Calculated properties

Crystal	Space group	Case	Theory	Work function [eV]
hexagonal SnTaS2 (0001) surface	P63/mmc	terminated by S over Ta	r2SCAN	5.9
orthorhombic VAu2 (011) surface	Immm	terminated by V over Au	r2SCAN	3.9
tetragonal Ti6In2N (001) surface	P4/mmm	terminated by TiIn over Ti2N	r2SCAN	4.2
trigonal NiAuBi2 (10-11) surface	P-3m1	terminated by Bi over Au	r2SCAN	4.3
hexagonal YNiCu4 (10-11) surface	P-6m2	terminated by a half layer of Cu over Cu and Ni	r2SCAN	4.3
MnZr2Se4	C2/m	(100) surface, ending in half a plane of Mn over 2 Se	r2SCAN	3.3
tetragonal LuCr4Al8 (101) surface	I4/mmm	terminated by LuCr2Al2 over Al	r2SCAN	4.0
Ti3CrC2As2	P3m1	(10-12) surface, ending in half a plane of C over Cr	r2SCAN	4.7